Simulation summary

LiDy$_6$S$_8$ (space group C2/m, monoclinic) | DFT (r2SCAN) | volumetric mass density 6.23 g/cm³ | E$_{compound}$ − E$_{competing}$ phases 6 meV/atom | total density of states (TDOS) at E$_F$ 0.27 per eV per atom
Fe$_3$Ni$_3$Pt$_2$ (space group Pmmm, orthorhombic) | DFT (r2SCAN) | volumetric mass density 12.23 g/cm³ | E$_{compound}$ − E$_{competing}$ phases -1 meV/atom | cohesive energy 5.16 eV atom⁻¹ | total density of states (TDOS) at E$_F$ 0.46 per eV per atom
BeZnSn$_2$As$_4$ (space group I$\bar{4}$, tetragonal) | DFT (r2SCAN) | volumetric mass density 5.35 g/cm³ | E$_{compound}$ − E$_{competing}$ phases 5 meV/atom
In2Te3 (space group Imm2) | r2SCAN+rVV10 | volumetric mass density 5.65 g/cm³ | E$_{compound}$ − E$_{competing}$ phases 9 meV/atom | cohesive energy 2.97 eV atom⁻¹ [measured: In2Te3 (F-43m): cohesive energy = 2.72 eV per atom (heats of formation); In2Te3 (sphalerite, F-43m): density = 5.8 g/cm³ (high-temperature form)]
Rb$_2$Te$_2$ (space group Pbam, orthorhombic) | r2SCAN+rVV10 | volumetric mass density 4.58 g/cm³ | E$_{compound}$ − E$_{competing}$ phases -26 meV/atom | cohesive energy 2.70 eV atom⁻¹
NbVCo (space group Amm2) | DFT-PBEsol | volumetric mass density 8.37 g/cm³ | E$_{compound}$ − E$_{competing}$ phases 30 meV/atom | total density of states (TDOS) at E$_F$ 1.34 per eV per atom
Cu2CdGeSe3S (space group Cm) | r2SCAN+rVV10 | volumetric mass density 5.51 g/cm³ | E$_{compound}$ − E$_{competing}$ phases 8 meV/atom | cohesive energy 3.53 eV atom⁻¹
L10 TiGa | DFT (r2SCAN) | volumetric mass density 6.33 g/cm³ | E$_{compound}$ − E$_{competing}$ phases -18 meV/atom | cohesive energy 4.29 eV atom⁻¹ | total density of states (TDOS) at E$_F$ 0.61 per eV per atom
CdCl2-type anhydrous magnesium chloride | DFT (r2SCAN) | volumetric mass density 2.26 g/cm³ | E$_{compound}$ − E$_{competing}$ phases -1439 meV/atom | cohesive energy 3.60 eV atom⁻¹ [measured: density = 2.325 g/cm³ (298 K), cohesive energy = 3.54 eV per atom (heats of formation)]
calcium monophosphide (space group P$\bar{6}$2m, hexagonal) | DFT (r2SCAN) | volumetric mass density 2.45 g/cm³ | E$_{compound}$ − E$_{competing}$ phases -35 meV/atom | cohesive energy 4.02 eV atom⁻¹
Ca2TiTaO6 (space group P21/m) | DFT (r2SCAN) | volumetric mass density 5.71 g/cm³ | E$_{compound}$ − E$_{competing}$ phases 8 meV/atom | cohesive energy 6.70 eV atom⁻¹ | total density of states (TDOS) at E$_F$ 0.19 per eV per atom
BiGeSe (space group C2/m, monoclinic) | r2SCAN+rVV10 | volumetric mass density 6.73 g/cm³ | E$_{compound}$ − E$_{competing}$ phases 163 meV/atom | cohesive energy 3.18 eV atom⁻¹
Ti2FeRh5B2 (space group P4/mbm) | DFT (r2SCAN) | volumetric mass density 9.10 g/cm³ | E$_{compound}$ − E$_{competing}$ phases 63 meV/atom | cohesive energy 5.99 eV atom⁻¹ | total density of states (TDOS) at E$_F$ 0.52 per eV per atom
Cs$_2$SiCl$_6$ (space group Fm$\bar{3}$m, cubic) | r2SCAN+rVV10 | volumetric mass density 3.28 g/cm³ | E$_{compound}$ − E$_{competing}$ phases -15 meV/atom | cohesive energy 3.47 eV atom⁻¹
RhPdSn (space group Pnma, orthorhombic) | DFT (r2SCAN) | volumetric mass density 11.19 g/cm³ | E$_{compound}$ − E$_{competing}$ phases -6 meV/atom | cohesive energy 4.73 eV atom⁻¹ | total density of states (TDOS) at E$_F$ 0.58 per eV per atom
TiNiH$_3$ (space group Cmcm, orthorhombic) | DFT (r2SCAN) | volumetric mass density 5.35 g/cm³ | E$_{compound}$ − E$_{competing}$ phases -11 meV/atom | cohesive energy 3.62 eV atom⁻¹ | total density of states (TDOS) at E$_F$ 0.32 per eV per atom